First-principles data

r²SCAN+rVV10 predicts that cobalt cluster (n = 5) on a bare IrO2(110) substrate (lowest form found, unreacted with the surface) (remark: this method missed its lab check; may include a change of the surface itself; rests on an intact structure that is metastable against reacting with the surface; the thin slab distorts) has a splitting energy into 3-atom + 2-atom adsorbed clusters of 0.44 eV. r²SCAN+rVV10 gives a 5-atom Al cluster on the hydroxylated m-HfO2 (-111) surface, with terminal and bridging OH coverages of 2.3 and 2.3 nm⁻² (lowest form found, unreacted with the surface) (remark: this method missed its lab check; rests on an intact structure that is metastable against reacting with the surface) a splitting energy into 3-atom + 2-atom adsorbed clusters of 1.44 eV. PBEsol gives a 5-atom Cu cluster on bare InP(110) (lowest form found, unreacted with the surface) (remark: the same calculation in r2SCAN+rVV10 missed its lab check; may include a change of the surface itself; an atom lies within the surface; includes a change of depth between the clusters; rests on an intact structure that is metastable against reacting with the surface) a splitting energy into 3-atom + 2-atom adsorbed clusters of 0.45 eV.